Task: estimate the r²SCAN+rVV10 with HSE06 band edges result for aluminum (100) deposited on strontium selenide (100) (remark: this method failed a lab check: a barrier's change between two metals on one substrate).
Answer: Schottky barrier height for electrons 1.14 eV and Schottky barrier height for holes 1.80 eV

Task: estimate the r²SCAN+rVV10 with HSE06 band edges result for silver (100) deposited on strontium selenide (100) (remark: this method failed a lab check: a barrier's change between two metals on one substrate).
Answer: Schottky barrier height for electrons 0.953 eV and Schottky barrier height for holes 1.99 eV

Task: estimate the r²SCAN+rVV10 with HSE06 band edges result for Cu₃Au (100) deposited on scandium nitride (100) (remark: this method failed a lab check: a barrier's change between two metals on one substrate).
Answer: Schottky barrier height for electrons 0.0478 eV and Schottky barrier height for holes 0.876 eV

Task: estimate the r²SCAN+rVV10 with HSE06 band edges result for zirconium dodecaboride (100) deposited on germanium monosulfide (001), lattice match 3 (remark: this method failed a lab check: a barrier's change between two metals on one substrate).
Answer: Schottky barrier height for electrons 1.02 eV and Schottky barrier height for holes 0.667 eV